Calculated properties

rhombohedral C12H18 [#148] by HSE06 hybrid DFT → calculated band gap 4.94 eV
CsAuCl2 [R-3m] by HSE06 hybrid DFT → calculated band gap 4.97 eV
triclinic PtRhF6 [#2] by HSE06 hybrid DFT → calculated band gap 2.15 eV
triclinic Li2SrPuBr8 [#2] by r²SCAN+U → calculated band gap 1.14 eV
monoclinic RbTl2In3Br6 [#12] by r²SCAN+rVV10 → calculated band gap 2.11 eV
tetragonal Ca2IrAgC [#123] by HSE06 hybrid DFT → calculated band gap 0.00 eV
EuYGe2O7 [C2] by HSE06 hybrid DFT → calculated band gap 3.54 eV
C9H11NO5S [P21] by HSE06 hybrid DFT → calculated band gap 5.42 eV
orthorhombic MnAg5Au6 [#71] by r2SCAN meta-GGA → calculated band gap 0.00 eV
tetragonal Pd7SnSb2Te2 [#139] by r2SCAN meta-GGA → calculated band gap 0.00 eV
monoclinic AgBiBr4 [#10] by HSE06 hybrid DFT → calculated band gap 2.42 eV
monoclinic CuPdTe3 [#11] by r²SCAN+rVV10 → calculated band gap 0.00 eV